* clean Mo(110) surface, Mo atom (in C10H24MoN3; bonded to 3 N, and to 2 Mo of the surface) of reacted Mo(NtBu)2(NMe2)2 (split into C10H24MoN3 (on Mo) and C2H6N (on Mo)), adsorbate coverage of 0.65 per nm²: RPBE ΔSCF on r²SCAN+rVV10 geometries (remark: its lab check passed, but had no case like this; other products may be lower; less sure for a transition metal in a compound) molybdenum 3d5/2 electron binding energy below the Fermi level after calibration against a single experimental peak 228.27 eV, Mo 3d5/2 CLS relative to the substrate component 0.38 eV